The reaction MoO2Cl2 → MoO2Cl2* (in which the surface's O-Si bond parts) at a full inhibitor layer of (dimethylamino)trimethylsilane (bound by SiMe3(NMe2) → SiC3H9* + C2H6N*; 0.7 per nm²) on dried a-SiO2 with strained, exposed Si sites and 1.4 free OH/nm² (1.45 nm² supercell, gas pressure 10 Pa) was studied in transition-state theory on rev-vdW-DF2//r²SCAN+rVV10 (remark: not checked against measurements; an unconfirmed saddle; one patch of a glass that a learned potential made; the slab has a lower form; with estimated vibrations), where its kB T² d ln k/dT for the reaction from the adsorbed state at 400 °C equals 0.86 eV, its lg(k/s⁻¹) for the reaction starting from the adsorbed state, 400 °C equals 5.9, its log10 of the reverse rate constant in s⁻¹ at 400 °C equals 2.2 and its log10 of forward reaction events per site per second at 400 °C, disregarding the reverse reaction equals -1.8.
Within transition-state theory on rev-vdW-DF2//r²SCAN+rVV10, the reaction Mo(cht)(CO)2* + H2 → Mo(cht)(CO)2(H2) (which leaves the surface) on amorphous Si3N4 with 4.3 NH2 and 4.3 NH per nm², carrying the product of Mo(cht)(CO)3 → Mo(cht)(CO)2* + CO (1.16 nm² cell, gas at 10 Pa) (remark: not checked against measurements; a lower path may exist; its edge-sharing tetrahedra may be unusually reactive; one patch of a glass that a learned potential made; the slab has a lower form) is found to have a kB T² d ln k/dT for the reaction from the adsorbed state at 250 °C of 1.05 eV, a lg(k/s⁻¹) for the reaction starting from the adsorbed state, 250 °C of 1.9, a log10 of the reverse rate constant in s⁻¹ at 250 °C of 9.0 and a log10 of the fraction of impinging molecules that react at 250 °C of -11.3.